Computed values

| formula | functional | remark | energy barrier for passing through the monolayer from its lowest-energy site [eV] |
|---|---|---|---|
| single Mo atom on suspended single-layer 1T-SnS₂ with one V_S in the top face | r²SCAN+rVV10 | not checked against measurements | 2.24 |
| Nb adatom on a free-standing 1T-PtS₂ monolayer with a nearest-neighbour S divacancy across the layer, one vacancy in the top and one in the bottom face | r²SCAN+rVV10 | not checked against measurements; may not be converged; the empty opening is metastable; at its deepest site the atom has taken the place of one Pt, which it pushed off; a lower state that displaces an atom of the sheet isn't counted | 1.56 |
| one Zr atom on suspended single-layer h-BN with a 21.8° tilt GB made of 5-7 rings, N-N bonded | rev-vdW-DF2 on r²SCAN+rVV10 geometries | not checked against measurements; the highest hop lies on one face, not in the crossing; assumes that the spin changes freely | 3.82 |
| individual Y atom on a free-standing 1H-MoTe₂ monolayer in which O occupies one Te site of the upper Te plane | HSE06+rVV10 on r²SCAN+rVV10 geometries | not checked against measurements; assumes that the spin changes freely; at its deepest site the atom has taken the place of one Mo, which it pushed off | 3.68 |
| one Sc atom on free-standing monolayer 1H-MoTe2 with two Te vacancies, one in each face and as close as they can be | r²SCAN+rVV10 | not checked against measurements; leaving the opening costs more; at its deepest site the atom has taken the place of one Mo, which it pushed off | 1.10 |